Computed values

PET-OMAD-S (machine-learned potential) run on tetragonal SnGeC14 (No. 115), 8 GPa finished: atomic volume = 7.3 Å³ per atom
AM05 run on tetragonal AlCoLa2O6 (No. 123) (remark: doubtful: the k-mesh, or the interpolation on it, may be too coarse) finished: net magnetization = 0.02 μB/atom
GGA-PBE run on rhombohedral WNi2CoO6 (No. 146) finished: a-axis length = 5.057 Å, c = 14.17 Å, volumetric mass density = 7.240 g/cm^3, nearest-neighbor distance averaged over all atoms = 1.956 Å, shortest center-to-vertex distance in the W coordination polyhedron = 1.893 Å, maximum distance from W to its first-shell neighbors = 2.022 Å
MACE-MPA-0 (machine-learned potential) run on tetragonal SnZrSrBaO6 (No. 131) finished: polycrystalline shear modulus in the Voigt-Reuss-Hill approximation = 83.71 GPa, isotropic Young's modulus in the Voigt–Reuss–Hill (VRH) scheme = 209.8 GPa, frequency of the highest optical mode at Γ in the computed cell = 751.2 cm-1, energy relative to the F-43m ordering = 18.36 meV atom⁻¹, Poisson's ratio (Voigt–Reuss–Hill average) = 0.253, longitudinal wave velocity of the polycrystalline aggregate = 6.493 km s⁻¹
r2SCANh run on rhombohedral PbSrSbI (No. 160) finished: calculated lowest direct bandgap = 1.933 eV
SevenNet-0 (machine-learned potential) run on monoclinic Nb4AsP3 (No. 5) (remark: without LO-TO splitting) finished: highest Γ-point phonon frequency = 333 cm-1
GGA-PBEsol run on rhombohedral Ru4GeSi3 (No. 146), biaxial ε∥ = -2%, (0001) plane finished: a-axis length = 6.524 Å, c = 8.369 Å, volumetric mass density = 9.063 g/cm^3, nearest-neighbor distance averaged over all atoms = 2.379 Å, shortest center-to-vertex distance in the Si coordination polyhedron = 2.363 Å, maximum distance from Si to its first-shell neighbors = 2.997 Å
HSE06@PBE run on MoWS4, two-dimensional structure finished: valence band maximum below the vacuum level = 5.99 eV
GGA-PBEsol run on TiNiCdTe4, two-dimensional structure, +1.5% in-plane biaxial strain finished: net magnetization = 0.00 μB/atom
GGA-PBE run on SmPtCoGe2 (P4/nmm) finished: formation enthalpy = -0.73 eV per atom
GGA-PBE run on tetragonal PtK2Br4 (No. 123), biaxial ε∥ = +0.8%, (001) plane finished: effective mass of electrons = 0.77 m_e
MACE-MPA-0 (machine-learned potential) run on rhombohedral Sn3Zr3N8 (No. 146) finished: elastic stiffness c44 = 23.07 GPa, Poisson's ratio (Voigt–Reuss–Hill average) = 0.385, longitudinal wave velocity of the polycrystalline aggregate = 4.805 km s⁻¹, polycrystalline transverse sound velocity = 2.082 km s⁻¹, Debye temperature ΘD from the average sound velocity = 278.0 K